Calculated properties

crystal	system	theory	remark	result
gaseous AlCl3(C2H4)	name: trichloro(ethylene)aluminium	r2SCAN-D4//ωB97X-D3(BJ)	not checked against measurements; DFT may falsely share the charge between the ion's pieces	adiabatic ionization energy (the cation is in loosely held pieces) 9.85 eV
gaseous SiF2Br	name: bromodifluorosilyl radical	CCSD(T)//ωB97X-D3(BJ)	-	adiabatic ionization energy 8.35 eV
gaseous ZrBr2	name: zirconium dibromide	ωB97M-V//ωB97X-D3(BJ)	not checked against measurements	adiabatic ionization energy 7.15 eV; vertical electron affinity 1.49 eV
gaseous Al(iPr)Cl	name: chloro(isopropyl)aluminium	r2SCAN-D4//ωB97X-D3(BJ)	-	adiabatic ionization energy 6.88 eV
gaseous TaCl3(SMe)	name: trichloro(methanethiolato)tantalum	ωB97M-V//ωB97X-D3(BJ)	not checked against measurements	adiabatic ionization energy 7.00 eV
gaseous TaCl5(AsH3)	name: (arsine)pentachlorotantalum	ωB97M-V//ωB97X-D3(BJ)	not checked against measurements; DFT may falsely share the charge between the ion's pieces	adiabatic ionization energy (the cation is in loosely held pieces) 9.27 eV
gaseous BaI	name: barium monoiodide	B2GP-PLYP-D3(BJ)//ωB97X-D3(BJ)	not checked against measurements; the ion may have a lower form; the neutral has a lower form	adiabatic ionization energy 5.03 eV
gaseous NbI3	name: niobium triiodide	ωB97M-V//ωB97X-D3(BJ)	not checked against measurements	adiabatic ionization energy 7.66 eV; adiabatic electron affinity 2.70 eV
gaseous ScBr(NH2)	name: amidobromoscandium	ωB97M-V//ωB97X-D3(BJ)	not checked against measurements	adiabatic ionization energy 6.39 eV
gaseous TaF4(NHMe2)	name: (dimethylamine)tetrafluorotantalum	ωB97M-V//ωB97X-D3(BJ)	not checked against measurements	adiabatic ionization energy 6.26 eV
gaseous GaFCl2	name: dichlorofluorogallium	ωB97M-V//ωB97X-D3(BJ)	not checked against measurements	adiabatic ionization energy 11.70 eV; vertical electron affinity 0.47 eV; adiabatic electron affinity 1.89 eV; anion vertical detachment energy 3.23 eV
gaseous GaBr3	name: gallium tribromide	r2SCAN-D4//ωB97X-D3(BJ)	not checked against measurements	adiabatic ionization energy 10.20 eV; vertical electron affinity 0.82 eV; adiabatic electron affinity 2.13 eV; anion vertical detachment energy 3.21 eV
gaseous Si2H5(NiPr2)	name: (diisopropylamino)disilane	r2SCAN-D4//ωB97X-D3(BJ)	-	adiabatic ionization energy 7.21 eV
gaseous Ir(CO)(PF3)	name: carbonyl(trifluorophosphine)iridium	ωB97M-V//ωB97X-D3(BJ)	not checked against measurements; includes a large, rough spin-orbit shift	adiabatic ionization energy 8.18 eV
gaseous CF3CHCCF3	-	ωB97M-V//ωB97X-D3(BJ)	not checked against measurements	adiabatic ionization energy 9.65 eV
gaseous RuO2	name: ruthenium dioxide	ωB97M-V//ωB97X-D3(BJ)	not checked against measurements	adiabatic ionization energy 10.07 eV; vertical electron affinity 2.15 eV; adiabatic electron affinity 2.26 eV; anion vertical detachment energy 2.33 eV